Computed values

compound & system & functional & remark & result \\
\hline
loss of one H atom from adsorbed AlH$_{2}$I to the Mo(110) surface, leaving AlHI* and H* & - & harmonic transition-state theory on optB88-vdW//rev-vdW-DF2 & the same calculation in rev-vdW-DF2 missed its lab check on barriers; a bond is so stretched that an adsorbate may be little more than its pieces & log₁₀ of the forward rate constant k$_{f}$ (s⁻¹) at 200 °C 12.8; log₁₀ of the forward rate constant k$_{f}$ (s⁻¹) at 300 °C 12.9; log₁₀ of the forward rate constant k$_{f}$ (s⁻¹) at 400 °C 13.0 \\
amorphous Si$_{2}$N$_{2}$O (1.7 NH$_{2}$/nm², 3.4 OH/nm², 3.4 NH/nm²) & PCl3 adsorbed, A = 1.18 nm² per cell & r2SCAN+rVV10 & one patch of a glass that a learned potential made; the slab has a lower form & d(Cl_ads–H_surf), shortest 2.48 angstrom; total Bader charge of the adsorbed molecule -0.02 e \\
H-passivated Si(001)-2×1, except at the reaction site, with a single subsurface P atom just below that site & reaction Cl* + H* → HCl(g) (recombinative desorption) at the two atoms of one dimer (Si-Cl and Si-H), A = 2.36 nm² per surface cell & transition-state theory on rev-vdW-DF2//r2SCAN+rVV10 & r2SCAN+rVV10 missed its lab check on barriers & common logarithm of the reaction rate constant over the barrier (s⁻¹) at T = 400 °C -0.1; common logarithm of the reaction rate constant over the barrier (s⁻¹) at T = 600 °C 3.1; common logarithm of the reaction rate constant over the barrier (s⁻¹) at T = 800 °C 5.2; common logarithm of the reaction rate constant over the barrier (s⁻¹) at T = 1000 °C 6.6 \\
interstitial O at the coincidence interface of Al-terminated θ-CuAl2(001) with Ti(0001) & minimum-energy site, one solute / 1.08 nm², 3:15 surface supercell match, θ = 15°, Ti strains 0.1% and -3.6% & r²SCAN & an idealized interface, with no sites tried inside the Ti; the partner has distorted; the host has moments that may be an artifact; the interface was relaxed in a higher electronic state & nearest Ti neighbor distance of the O solute 1.99 angstrom; O solute Voronoi volume 10.2 Å3 \\
gaseous SiCl2(SMe2)⁺ & doublet, cation of: dichloro(dimethyl sulfide)silicon & ωB97X-D3(BJ) & - & zero-point vibrational energy (ZPVE) 2.249 eV \\
β-Si$_{3}$N$_{4}$(10$\bar{1}$0) with 4.5 NH$_{2}$/nm² and 4.5 NH/nm² & band of the Si-N stretch of NH2 bonded to Si (mixed with the motion of the slab's own bonds; 3 modes per cell), in-plane cell area of 1.3 nm² & HSE06-D3(BJ) & such values missed their lab check in r2SCAN+rVV10 & ω$_{harm}$ (intensity-weighted mean) 875 cm⁻¹ \\
gas-phase dissociative ionization e⁻ + Si(nPr)(OMe) → Si(nPr) + OCH3⁺ (rearranged) + 2 e⁻ & - & PBE0-D3(BJ)//ωB97X-D3(BJ) & not checked against measurements & thermochemical threshold E$_{th}$(0 K) 11.79 eV \\
the reaction 2 TaI5(g) + 11 [Al(CH3)2Cl]2(g) → Ta2Al(s) + 10 Al(CH3)2I(g) + 11 Al(CH3)Cl2(g) + 13 CH3(g) & - & rev-vdW-DF2 & this method missed its lab check, putting depositions too far uphill & electronic contribution to the reaction energy 34.76 eV; Δ$_{r}$G at 200 °C, p$_{i}$ = 1 bar for every gas 16.21 eV; Δ$_{r}$G at 300 °C, p$_{i}$ = 1 bar for every gas 12.76 eV; Δ$_{r}$G at 400 °C, p$_{i}$ = 1 bar for every gas 9.36 eV \\
atomic O surface species on the Si-terminated (111) face of CoSi$_{2}$ & - & r2SCAN+rVV10//rev-vdW-DF2 & the same calculation in rev-vdW-DF2 missed its lab check & formation energy (reference species: H$_{2}$O(g), H$_{2}$(g)) -0.13 eV \\
gaseous Ru(chd)(CO) & name: carbonyl(1,3-cyclohexadiene)ruthenium & ωB97M-V//ωB97X-D3(BJ) & - & energy change on structural relaxation of the cation after vertical ionization -0.77 eV; ΔE$_{relax}$ (anion, neutral geometry → anion geometry) -0.16 eV \\
clean TiN(100) & reaction MoO2Cl2 → MoO2Cl* + Cl* at a full inhibitor layer of benzenethiol (bound by PhSH → C6H5S* + ½ H2; 2.8 per nm²), A = 1.78 nm², P = 10 Pa & transition-state theory on rev-vdW-DF2//r2SCAN+rVV10 & not checked against measurements; from a constrained structure, not a true saddle; the inhibitors move aside, over an unknown barrier; with estimated vibrations & log10 k$_{r}$ (reverse reaction, k$_{r}$ in s⁻¹) at 400 °C 11.0; base-10 logarithm of the per-site forward rate in s⁻¹ at 400 °C, assuming no reverse reaction 4.2 \\
the gas-phase dissociative electron attachment e⁻ + AlH(NH2) → AlH⁻ + NH2 & - & PBE0-D3(BJ)//ωB97X-D3(BJ) & not checked against measurements & thermochemical threshold E$_{th}$(0 K) 2.80 eV \\